compound & symmetry & case & theory & remark & result \\
\hline
GePb2O6 & C222 & - & DFT (PBE) & doubtful & hole effective mass (harmonic mean over directions) 5.370 m₀ \\
monoclinic Ga$_4$P$_3$F$_3$ & C2 & - & DFT (PBE) & - & hole effective mass (harmonic mean over directions) 0.348 m₀ \\
alpha-AlF3 & R-3c & - & DFT (PBE) & doubtful & hole effective mass (harmonic mean over directions) 3.286 m₀ \\
ZrSe$_2$ & - & atomically thin sheet & DFT-LDA & doubtful: the gap is so narrow that the bands may be inverted & hole effective mass (harmonic mean over directions) 0.151 m₀ \\
orthorhombic ordered Sn$_{0.75}$Si$_{0.25}$O$_2$ & Pmm2 & - & DFT (PBEsol) & - & hole effective mass (harmonic mean over directions) 1.652 m₀; configurational energy (Immm ordering taken as zero) 20.06 meV per atom \\
sinoite (Si$_2$N$_2$O) & - & -1% [001] uniaxial strain & MS2 & - & hole effective mass (harmonic mean over directions) 2.398 m₀ \\
monoclinic Ge$_{11}$Si$_3$ & Cm & - & DFT (PBE) & - & hole effective mass (harmonic mean over directions) 0.083 m₀ \\
hexagonal HfSiC$_2$ & P6$_3$mc & - & DFT-LDA & - & hole effective mass (harmonic mean over directions) 0.384 m₀ \\
monoclinic InGaO$_3$ & Cm & +2% [001] uniaxial strain & DFT-LDA & doubtful & hole effective mass (harmonic mean over directions) 1.868 m₀ \\
trigonal GaInBN$_3$ & P3m1 & - & DFT (PBE) & - & hole effective mass (harmonic mean over directions) 0.400 m₀ \\
trigonal Ga$_2$AlAs$_3$ & P3m1 & -0.75% isotropic strain within the (0001) plane & RPBE+D3(BJ) & - & hole effective mass (harmonic mean over directions) 0.138 m₀ \\
tetragonal ordered Hf$_{0.75}$Zr$_{0.25}$O$_2$ & P$\bar{4}$2m & - & DFT (PBEsol) & doubtful & hole effective mass (harmonic mean over directions) 1.691 m₀ \\